The neutral point defect C(i) in orthorhombic intermetallic CaZn [Cmcm, no. 63] (24-atom cell, Zn-rich) was studied in PET-OMat-S (machine-learned potential), where its formation energy equals 1.31 eV.

Within hybrid DFT (HSE06), the neutral point defect Al(i) in trigonal intermetallic LaInAl [P31m, no. 157] (27-atom cell, from the pure elements) (remark: doubtful: it includes the strain energy of another functional's geometry) is found to have a formation energy of -0.76 eV.

The neutral point defect V(Zn) in cubic intermetallic RhAuCuZn [F-43m, no. 216] (32-atom cell, from the pure elements) was studied in DFT (PBEsol), where its formation energy equals 2.08 eV.

Within rVV10, the neutral point defect Sn(Cd) in monoclinic cadmium tin bromide (Cd2SnBr6) [C2/m, no. 12] (36-atom cell, from the pure elements) is found to have a formation energy of 0.23 eV.